r²SCAN predicts that Al$_{2}$S$_{3}$ [Cc] has a highest Γ-point phonon frequency of the simulation cell of 507.7 cm⁻¹.